[DFT (r2SCAN)] Ca2AgGa2 (P4/mbm): unscreened plasma energy of free electrons = 3.65 eV, least unscreened plasma energy over polarisations = 3.59 eV, lowest plasmon = 11.60 eV, plasmonic quality −ε1/ε2 at 633 nm = 1.1, sunlight absorbed by an opaque piece = 34 %, daylight through a 10 nm film = 40 %
[DFT (r2SCAN)] Sn₂RuCoLa₆ (I4/mmm, #139): permittivity at 633 nm (ε1) = 3.2, permittivity at 633 nm (ε2) = 18